{"compound": "rhombohedral Ga2Al3As4Sb", "space_group": "R3m", "system": "(11-20) face, d_slab = 6.1 Å", "method": "PBE+D3", "ionization potential [eV]": 4.97}
{"compound": "half-Heusler TiNiSi", "system": "(110) face, d_slab = 3.9 Å", "method": "r²SCAN", "ionization potential [eV]": 4.16}